Simulation summary

4H-SiC(0001) surface with every top Si atom bearing one H, once 6.1 HCl/nm² have been adsorbed, 0.98 nm² cell by r²SCAN+rVV10 (remark: a rebuilt layer, which a real surface needn't reach; from a provisional projection; on the hexagonally stacked one of this polytype's two terraces) => mean H-Si ICOHP (added H bonded to 1 Si) -6.45 eV, mean H-Si bond order ICOBI (added H bonded to 1 Si) 0.86